4H-carborundum, Si(C)-Fᵢ pair, 4H polytype, charge 0, spin 1/2, on the hexagonal site of C, about Cs symmetry by PBEsol on HSE06 geometries (remark: this charge is never the stable one) -> spin population summed over all C atoms 0.34 electrons, spin population summed over all F atoms 0.07 electrons, spin population summed over all Si atoms 0.59 electrons